Formula & Space group & System & Functional & Remark & Result \\
\hline
Sc2Ga2Al & P4/mbm & neutral Ga vacancy, 30-atom cell, from the pure elements & r2SCAN meta-GGA & - & E_f 1.8 eV \\
(101) CaLaCo4As4 surface & #123 & film thickness 3.7 Å & DFT (PBEsol) & - & net magnetization 0.3 μB per atom \\
Y3CBi & #127 & - & DFT (PBEsol) & - & mean atomic volume 23 Å3/atom \\
LiH3NI & #4 & neutral H-site vacancy (site 3 of 3), periodic cell with 24 atoms & TASK & doubtful: differences from other cells or methods may come from unequal k-meshes, smearings or other settings & largest single-site spin moment (m_max) 0.694 μB \\